DFT results

compound; case; functional; remark; log10 of the net rate per site in s⁻¹ at 150 °C, for this reaction in the absence of competing ones; log10 of the net rate per site in s⁻¹ at 250 °C, for this reaction in the absence of competing ones; log10 of the net rate per site in s⁻¹ at 350 °C, for this reaction in the absence of competing ones
amorphous HfO₂ surface with an OH density of 6.7 nm⁻²; "reaction O-H* + Hf(MeCp)2Me2 → O-Hf(MeCp)2Me* + CH4 (Hf(MeCp)2Me2 = dimethylbis(methylcyclopentadienyl)hafnium) at a full inhibitor layer of acetylacetone (enol) (bound by Hacac + OH* → C5H7O2* + H2O; 3.3 per nm²), 1.19 nm² cell, gas at 10 Pa"; transition-state theory on r²SCAN+rVV10; "not checked against measurements; from a constrained structure, not a true saddle; one patch of a glass that a learned potential made; the final products' energy is unknown; with estimated vibrations"; -38.6; -31.8; -27.2